amorphous SiO2 with 4.1 × 10¹⁴ OH groups/cm², reaction O-H* + O-Sn(iPr)(NMe2)2* → (O)2Sn(iPr)(NMe2)* + HNMe2 (later ligand exchange; following O-H* + Sn(iPr)(NMe2)3 → O-Sn(iPr)(NMe2)2* + HNMe2; the grafted Sn is bonded to one O of the surface), simulation box cross-sectional area: 1.45 nm2 by r²SCAN+rVV10 (remark: one patch of a glass that a learned potential made) → zero-point correction to the activation barrier 0.04 eV
Si(110) with a single hydrogen atom chemisorbed on each first-layer silicon atom, etch step (*Si)(*SiH)Si(OH)2 + H2O(g) + NH3(g) → (*Si)Si(OH)3 + *SiH2 + NH3(g) (H2O breaking the Si-Si chain bond, with NH3 as the proton's relay; once the site has reacted with 1 H2O), simulation box with 1.25 nm² in-plane area by r²SCAN+rVV10 (remark: other bonds change too; the saddle covers only a later part of the step) → zero-point correction to the activation barrier (from an intermediate) -0.06 eV, zero-point correction to the transition-state energy (relative to the separated reactants) 0.17 eV
Ge(110) with a single hydrogen atom chemisorbed on each first-layer germanium atom, etch step (*Ge)(*GeH)GeBr2 + HBr(g) → (*Ge)GeBr3 + *GeH2 (HBr breaking the Ge-Ge chain bond; once the site has reacted with 1 HBr), simulation box with 1.36 nm² in-plane area by r²SCAN+rVV10 (remark: other bonds change too) → zero-point correction to the activation barrier (from the adsorbed state) -0.08 eV, zero-point correction to the transition-state energy (relative to the separated reactants) -0.04 eV, zero-point correction to the reaction energy (from the separated reactants to the product) 0.04 eV
fluorinated (-111) facet of m-ZrO2 carrying 18.0 F per square nanometre, ligand transfer F* + SnCl4 → Cl* + SnFCl3, which hands Cl to a top Zr atom (originally bonded to 5 F and 3 O), periodic surface cell, 1.33 nm² in area by r²SCAN+rVV10 (remark: the saddle may be that of another motion; the starting site has a lower form; the surface is metastable, as it has a lower form) → zero-point correction to the activation barrier (from the adsorbed state) 0.00 eV, zero-point correction to the transition-state energy (relative to the separated reactants) 0.02 eV